[r²SCAN+rVV10] Si-alloyed polar Pca2₁ HfO2 with Si on 6.25% of cation sites, stress-free, one quasi-random Hf30Si2O64 cell, uniform polarization reversal with the polar and spacer layers swapping roles: average anion displacement relative to the cations = 0.444 Å, effective charge of an anion over its travel = -1.92 e
[r²SCAN+rVV10] polar orthorhombic HfO2 (space group Pca2_1) with 3.12% of the cations replaced by Nb and 1.56% of the anions replaced by N, stress-free, one quasi-random Hf31NbO63N cell, uniform polarization reversal with oxygen crossing the cation planes, through Pbcm: average anion displacement relative to the cations = 0.685 Å, effective charge of an anion over its travel = -2.04 e
[r²SCAN+rVV10] polar orthorhombic (Pca21) HfO2 with Fe on 12.5% of the cation sites and compensating vacancies on 3.12% of the O sites, stress-free, one quasi-random Hf28Fe4O62 cell, uniform polarization reversal with oxygen crossing the cation planes, through Pbcm (remark: includes an atom's hop to another site): average anion displacement relative to the cations = 0.763 Å, effective charge of an anion over its travel = -2.02 e
[r²SCAN+rVV10] polar orthorhombic (Pca21) Hf0.5Zr0.5O2 with La on 6.25% of the cation sites and compensating vacancies on 1.56% of the O sites, (001) film at 0% biaxial strain, one quasi-random Hf15Zr15La2O63 cell, uniform polarization reversal with the polar and spacer layers swapping roles: average anion displacement relative to the cations = 0.507 Å, effective charge of an anion over its travel = -1.96 e
[r²SCAN+rVV10] polar orthorhombic (Pca21) ZrO2 with Pb on 3.12% of the cation sites and compensating vacancies on 1.56% of the O sites, stress-free, one quasi-random Zr31PbO63 cell, uniform polarization reversal with the polar and spacer layers swapping roles: average anion displacement relative to the cations = 0.545 Å, effective charge of an anion over its travel = -1.97 e
[r²SCAN+rVV10] polar orthorhombic (Pca21) ZrO2 with Cd on 3.12% of the cation sites and compensating vacancies on 1.56% of the O sites, stress-free, one quasi-random Zr31CdO63 cell, uniform polarization reversal with the polar and spacer layers swapping roles: average anion displacement relative to the cations = 0.551 Å, effective charge of an anion over its travel = -1.97 e
[r²SCAN+rVV10] Si-alloyed polar Pca2₁ ZrO2 with Si on 3.12% of cation sites, stress-free, one quasi-random Zr31SiO64 cell, uniform polarization reversal with oxygen crossing the cation planes, through Pbcm: average anion displacement relative to the cations = 0.755 Å, effective charge of an anion over its travel = -2.03 e
[r²SCAN+rVV10] polar orthorhombic (Pca21) Hf0.5Zr0.5O2 with La on 6.25% of the cation sites, Ge on 3.12% of the cation sites and compensating vacancies on 1.56% of the O sites, stress-free, one quasi-random Zr15Hf14La2GeO63 cell, uniform polarization reversal with oxygen crossing the cation planes, through Pbcm: average anion displacement relative to the cations = 0.746 Å, effective charge of an anion over its travel = -2.03 e